formula  symmetry  system  functional  result
potassium palladium carbide (K₂PdC₂)  P3̄m1, No. 164  -  r²SCAN+rVV10 with independent particles and HSE06's gap  independent-particle electronic dielectric constant 4.91; difference in optical absorption threshold between polarizations 0.69 eV; theoretical maximum solar cell efficiency for a film 500 nm thick 15.8 %; optical absorption coefficient α at 589 nm 0.00 per μm
ZrMgBr₄Cl₂  C2, No. 5  -  r²SCAN+rVV10 with independent particles and G0W0's gap  independent-particle electronic dielectric constant 3.39; Abbe number 31.2; difference in optical absorption threshold between polarizations 0.24 eV; theoretical maximum solar cell efficiency for a film 500 nm thick 0.0 %
tin oxide (Sn₃O₄)  Aea2, No. 41  -  r²SCAN with independent particles and HSE06's gap  independent-particle electronic dielectric constant 5.09; difference in optical absorption threshold between polarizations 0.22 eV; theoretical maximum solar cell efficiency for a film 500 nm thick 3.8 %; optical absorption coefficient α at 589 nm 0.00 per μm
InBO₂  R3̄m, No. 166  -  r²SCAN with independent particles and HSE06's gap  independent-particle electronic dielectric constant 6.40; difference in optical absorption threshold between polarizations 2.88 eV; theoretical maximum solar cell efficiency for a film 500 nm thick 33.0 %
InHSe2  Cmc21  -  r²SCAN with independent particles and vdW-DF-cx's gap  independent-particle electronic dielectric constant 7.72; difference in optical absorption threshold between polarizations 0.37 eV
SbO2  Pnna  -  r²SCAN+rVV10 with independent particles and HSE06's gap  independent-particle electronic dielectric constant 4.58; Abbe number 21.7; difference in optical absorption threshold between polarizations 0.38 eV; optical absorption coefficient α at 589 nm 0.00 per μm
Cd2SnSiP4  I-4  -  r²SCAN+rVV10 with independent particles and r²SCAN+rVV10's gap  independent-particle electronic dielectric constant 10.41; difference in optical absorption threshold between polarizations 0.09 eV
sodium barium copper oxide (NaBaCuO₃)  Cmcm, No. 63  gap: HSE06, wavelength: 675, thickness: 500  r²SCAN+rVV10 with independent particles and HSE06's gap  independent-particle electronic dielectric constant 5.84
KICl₄  P4/mcc, No. 124  -  an independent-particle absorption spectrum (r²SCAN, shifted to HSE06's gap)  independent-particle electronic dielectric constant 3.83; Abbe number 10.9; difference in optical absorption threshold between polarizations 0.99 eV; calculated absorption onset offset E_onset − E_g 0.75 eV
WSnO₃F₂  P1, No. 1  -  r²SCAN with independent particles and HSE06's gap  independent-particle electronic dielectric constant 4.11; Abbe number 18.0; difference in optical absorption threshold between polarizations 0.26 eV; theoretical maximum solar cell efficiency for a film 500 nm thick 0.1 %; optical absorption coefficient α at 589 nm 0.00 per μm
rubidium indium zirconium bromide (RbInZrBr₆)  R3, No. 146  -  r²SCAN+rVV10 with independent particles and HSE06's gap  independent-particle electronic dielectric constant 4.28; Abbe number 12.0; difference in optical absorption threshold between polarizations 0.01 eV; theoretical maximum solar cell efficiency for a film 500 nm thick 1.6 %; optical absorption coefficient α at 589 nm 0.00 per μm
RaHgTeS  Cmc21  -  r²SCAN with independent particles and vdW-DF-cx's gap  independent-particle electronic dielectric constant 9.13; difference in optical absorption threshold between polarizations 0.37 eV